{"formula": "InGaZnO4", "sg": "P2/m", "case": "W on In's site next to Zn on Ga's site, Ga and Zn ordered in rows, charge 0, spin 1, on the In site with 6 O at a mean 2.19 Å, about Cs symmetry, nucleus: W with 6 O at 2.02 to 2.14 Å, part of the defect and with the most spin", "xc": "PBEsol on HSE06 geometries", "remark": "transition-metal guests' couplings missed their lab check; sensitive to the k-mesh; much of the isotropic part may be the PAW potential's error; the PAW potential made test molecules' isotropic parts too large; rough, as it's sensitive to the k-mesh; the orbital term is left out, and may be large; the isotropic part lacks core polarization", "isotropic ¹⁸³W hyperfine coupling a [MHz]": -4.06}